DFT results

## Bi7LuO48V8Zn16 (P1)
HSEsol results
magnetic moment per atom: 0.00 Bohr magnetons per atom

## GaNbTi2(1 1 0) slab (Cmcm)
r2SCAN results
γ_surf: 1.97 J/m^2

## CaInSb (Cmcm)
r2SCAN+rVV10 results
magnetic moment per atom: 0.00 Bohr magnetons per atom

## CdInPS(1 0 0) slab (Pmn2_1)
r2SCAN+rVV10 results
E_vac − E_VBM (semilocal DFT): 5.69 eV
semilocal EA: 4.56 eV

## In2SSb (P4/mmm)
r2SCAN+rVV10 results
bulk modulus: 65 GPa

## ThCo (Cmcm), (010) surface
RPBE results
adsorption energy of atomic oxygen at the GGA-RPBE level: -1.86 eV
adsorption energy of atomic carbon at the GGA-RPBE level: 2.41 eV
carbon adsorption energy minus oxygen adsorption energy calculated with the RPBE functional: 4.274 eV

## Pd7Se2(0 1 2) slab (P2_1/c)
r2SCAN results
r²SCAN adsorption energy of H: -0.46 eV

## Ga16InZr31 (Fmm2)
r2SCAN results
formation energy per atom: -0.53 eV/atom

## Cu2MgSnTe4 (I-42m)
the study of doping limits (r2SCAN+rVV10, against HSE06's band edges) results
n-type Fermi-level pinning position below the conduction band edge: 0.50 eV
p-type Fermi-level pinning energy above the valence-band maximum: -0.02 eV

## CdCl8Li6 (Fm-3m)
r2SCAN+rVV10 results
shear modulus: 21 GPa
Young's modulus (Y): 51 GPa

## Cu5Pd6Ta(0 0 1) slab (Pmmm), sites: 2
RPA, on RPBE's structures results
RPA adsorption energy of CO: -0.74 eV

## Cr4Re (I4/m), (310) surface
r2SCAN results
remark: on (310), with the saddle 0.44 eV below the gas
r²SCAN barrier height E_b for dissociative chemisorption of gaseous H2O: 0.00 eV